Calculated properties

| crystal | space group | method | result |
|---|---|---|---|
| ZnTe | F-43m | HSE06 with spin-orbit coupling | ΔE_valley (VBM, HSE06) 0.000 meV; HSE06+SOC band gap indirectness (E_dir − Eg) 0.00 eV |
| N | R-3c, no. 167 | HSE06 with spin-orbit coupling | ΔE_valley (VBM, HSE06) 0.000 meV; proportion of Rashba-type spin texture at the CB edge calculated with HSE06 0.00 %; Rashba contribution to the spin texture at the valence band edge (HSE06) 0.00 % |
| KP | P2_12_12_1, no. 19 | HSE06 with spin-orbit coupling | ΔE_valley (VBM, HSE06) 0.000 meV; proportion of Rashba-type spin texture at the CB edge calculated with HSE06 0.00 %; Rashba contribution to the spin texture at the valence band edge (HSE06) 0.00 % |
| LaP3O9 | C222_1, no. 20 | HSE06 with spin-orbit coupling | ΔE_valley (VBM, HSE06) 0.000 meV; proportion of Rashba-type spin texture at the CB edge calculated with HSE06 0.00 %; Rashba contribution to the spin texture at the valence band edge (HSE06) 0.00 % |